Computed values

* Sr2LaFeO6 (Fm-3m): SCAN (remark: not the ground state) formation energy from the elements -2.7 eV atom⁻¹